Calculated properties

Within LDA, TaNbMn [Ima2] (remark: doubtful: it includes the strain energy of another functional's geometry) is found to have an energy of mixing from Nb2Mn and Ta2Mn in the I4/mcm structure of -33.13 meV/atom.